[LDA (VWN)] antifluorite Li2S [Fm-3m, No. 225], (110) slab, 16.1 Å slab: computed smallest direct gap = 3.335 eV